{"compound": "Mo₂CoNiGe₂", "space_group": "Pmc2₁, No. 26", "method": "DFT (PBEsol)", "theoretical Eg [eV]": 0.00}
{"compound": "TiTaW2", "space_group": "F-43m", "system": "(110) surface, 9.0 Å film", "method": "AM05", "theoretical Eg [eV]": 0.00}
{"compound": "In₄AlGaP₂Bi₄", "space_group": "C222, No. 21", "method": "PBEsol+D3", "theoretical Eg [eV]": 0.00}
{"compound": "NaScTiSnO6", "space_group": "R3", "method": "DFT (PBEsol)", "theoretical Eg [eV]": 3.37}
{"compound": "BaMg₂Ag₄Zn", "space_group": "R3̄m, No. 166", "system": "(112̄0)-oriented surface, film thickness 6.9 Å", "method": "hybrid DFT (HSE06)", "theoretical Eg [eV]": 0.00}
{"compound": "In₂ZrF₆", "space_group": "C2/m, No. 12", "method": "HSE12s", "theoretical Eg [eV]": 3.84}
{"compound": "In2TeSe", "space_group": "P-3m1", "system": "sheet, 1 layer", "method": "HSE06+D3", "theoretical Eg [eV]": 1.93}
{"compound": "Ta4NbV3W4Mo4", "space_group": "Amm2", "method": "DFT (PBEsol)", "theoretical Eg [eV]": 0.00}
{"compound": "NbMo₂", "space_group": "I4/mmm, No. 139", "system": "(001)-oriented surface, film thickness 9.5 Å", "method": "optPBE-vdW", "theoretical Eg [eV]": 0.00}
{"compound": "WPt₂", "space_group": "Cmcm, No. 63", "system": "(001)-oriented surface, film thickness 4.5 Å", "method": "DFT (r2SCAN)", "theoretical Eg [eV]": 0.00}
{"compound": "Sc6GeTe5", "space_group": "C2/m", "system": "(010) surface, 6.1 Å film", "method": "hybrid DFT (HSE06)", "theoretical Eg [eV]": 0.00}
{"compound": "InBiS₂", "space_group": "C2/m, No. 12", "system": "(010)-oriented surface, film thickness 3.7 Å", "method": "r²SCAN+SOC", "theoretical Eg [eV]": 1.13}